DFT results

CaIn5Ga [P4/mmm] / DFT-r2SCAN / electronic DOS at the Fermi energy: 0.40 per eV per atom
PbCu2(SeO3)3 [P-1] / DFT-r2SCAN / E above hull: 0.0 meV atom⁻¹ / cohesive energy E_c: 3.82 eV per atom / mass density: 5.53 g cm⁻³ / ΔH_f (incl. SOC): -0.878 eV per atom [experiment: density 5.61 g/cm³ (triclinic, single crystal, calculated from X-ray cell)]